interstitial H near the monoclinic HfO2(001)/amorphous SiO2 interface, distance to interface 1 = 1.5 Å, in a-SiO2, CN(O) = 1 at q = +1, CN(Si) = 1 at q = -1 by TASK (remark: one site in one model; the same calculation in HSE06 missed its lab check) → transition level above valence band of monoclinic HfO2 (+1/-1) 3.51 eV